Simulation summary

DFT-r2SCAN run on YScIr (C2/m) finished: ρλ figure of merit along the worst transport axis = 24.9 ×10⁻¹⁶ Ω m²
DFT-r2SCAN run on Ni3Y2B6 (Cmmm) finished: Drude plasma frequency = 3.27 eV, RMS Fermi velocity = 3.72 ×10⁵ m/s, λ × ρ0 = 18.8 ×10⁻¹⁶ Ω m², ħω_p,min = 2.72 eV, ħω_p (max) = 3.59 eV, ρ × λ (best axis) = 16.3 ×10⁻¹⁶ Ω m²
DFT-r2SCAN run on ScCuOSe (P4/nmm) finished: bandgap pressure coefficient αP = 30.0 meV/GPa, computed dE_g/d ln V = -2.98 eV, computed aV (lowest direct gap) = -4.69 eV, hydrostatic bulk modulus = 99.1 GPa
DFT-r2SCAN run on Mn2B3 (Cmcm) finished: largest spin magnetic moment in an atom-centered sphere = 2.79 μB